Calculated properties

When Ru(cymene)(chd) adsorbed on Ru(10-15) precovered with 0.6 cymene per nm² (1.69 nm² cell, chd: 1,3-cyclohexadiene, cymene: p-cymene) is calculated with rev-vdW-DF2 (remark: an adsorbate's ring lies on the surface, and has nearly left its metal; it may split as it lands; the search may have missed a lower arrangement of the layer), the shortest Ru-Ru bond length at the adsorbate/surface interface is 2.50 Å, the shortest C-Ru distance (adsorbate C, surface Ru) is 2.14 Å, the length of the longest C-C bond within the adsorbed species is 1.54 Å and the largest Ru-C bond length inside the adsorbate is 2.26 Å.